Computed values

formula; symmetry; system; functional; remark; result; lab value
zinc-blende boron phosphide; F-43m; -3.6% uniaxial strain along [001], other dimensions held; GFN1-xTB (tight binding); -; calculated band gap 1.62 eV; unstrained BP (zinc blende, F-43m): band gap = 2.0 eV
HfZr3Se6Te2; P3m1; +1.5% biaxial strain in the (0001) plane; rVV10; -; lowest optical phonon at the zone centre (negative if imaginary) 15.81 cm⁻¹; -
OsAlO4; P21/c; -; PBEsol; doubtful; formation energy -1.86 eV per atom; -
Sr2ZrPbO6; Pm; -; r²SCAN; -; "density 4.967 g/cm³; mean distance to the nearest neighbour 2.105 Å; lattice constant a 6.158 Å; lattice constant b 3.950 Å; lattice constant c 8.329 Å; β of the conventional cell 109.9 °"; -
TaVCSe2; P3m1; -; rVV10; -; formation energy -0.66 eV per atom; -
thortveitite-type Sc2Ge2O7; C2/m; -; B3LYP+SOC; -; calculated smallest direct gap 6.670 eV; -
In2AlGaSe4; Cm; -; LDA; -; calculated band gap 0.83 eV; -
Pt2CuAl; Fm-3m; -; r²SCAN; -; volume 13.8 Å³ per atom; -